Q: What does HSE06 on r²SCAN geometries give for an O atom (bonded to 3 In and 1 Ga; 2.87 Å from the defect) at interstitial H (charge -1; as a hydroxyl; nearest metals Ga at 2.5 Å, In at 2.5 Å, Ga at 2.5 Å, Ga at 2.8 Å and In at 2.9 Å) in In-Ga-O in the amorphous phase (In:Ga at. ratio 1:5) (remark: such values missed their lab check; a learned potential made the glass; metals trap two of the electrons, and in HSE06 such forms are almost never as stable as charge +1)?
A: The ¹⁷O C_Q is 3.09 MHz.

Q: What does transition-state theory on optB88-vdW//r²SCAN+rVV10 give for the reaction [CHO2]* + Mo(CO)6 → [CHO2]Mo(CO)5* + CO at a full inhibitor layer of HCOOH (bound by HCOOH → CHO2* + ½ H2; 7.2 per nm²) on clean molybdenum (110) surface (1.54 nm² cell, gas at 10 Pa) (remark: not checked against measurements; with estimated vibrations)?
A: The Arrhenius Ea of the reaction from the adsorbed state at 250 °C is 1.47 eV, the log10(k/s⁻¹) from the adsorbed state at 250 °C is -5.2, the log10(k_−1/s⁻¹) for the reverse step at 250 °C is 7.9 and the log10 of the reaction probability at 250 °C is -18.0.

Task: estimate the B2GP-PLYP-D3(BJ)//ωB97X-D3(BJ) result for the gas-phase dissociation RuCpEt(CO) → RuCp(CO) + C2H5 (remark: not checked against measurements).
Answer: BDE(0 K) 3.19 eV

Task: estimate the r2SCAN result for an O atom (bonded to 3 Ga; 2.70 Å from the defect) at an O vacancy (charge +2; the missing O was bonded to 2 In and 1 Zn; nearest metals In at 2.2 Å, Ga at 2.4 Å, Zn at 2.7 Å, Ga at 3.0 Å and In at 3.0 Å) in amorphous-phase InGaZnO4 (remark: not checked against measurements; a learned potential made the glass; without the cell's charged background, about 0.2 eV higher per unit of positive charge; with the core hole its sign may differ).
Answer: O 1s binding energy shift without final-state effects, relative to the O average in the defect-free film 0.33 eV and initial-state O 1s core-level binding energy shift relative to the same atom in the defect-free structure -0.13 eV